Calculations on CaAgW2O8 (space group P-1) with DFT (r2SCAN) yield a distance to the next valence band of its spin of 0.98 eV.